compound & symmetry & case & functional & remark & average electron effective mass [m_0] \\
\hline
C₁₀H₄F₂O₂S & Pnma & at a pressure of 1.5 GPa & r2SCAN+rVV10 & - & 2.17 \\
δ-oxovanadium(V) phosphate & - & +2% [001] uniaxial strain & DFT (r2SCAN) & - & 3.02 \\
C₇H₁₆F₃NO₃S & P1̄ & at a pressure of 1 GPa & HSE06+D3 & - & 1.09 \\
AlB₄N₅ & I4̄m2 & -1% biaxial strain parallel to (100) & DFT (r2SCAN) & - & 0.49 \\
As₂O₉S₂ & P2₁/c & at a pressure of 0.5 GPa & r2SCAN+D3(BJ)+SOC & doubtful & 1.60 \\
ordered Cd₀.₁₂₅Mg₀.₈₇₅S₀.₇₅Se₀.₂₅ & P3m1 & - & hybrid DFT (HSE06) & - & 0.27 \\
Ag₂Se₂Sr & C2/c & - & DFT (r2SCAN) & - & 0.21 \\
AlInO₇Zn₄ & P6₃/mmc & - & mBJ & - & 0.40 \\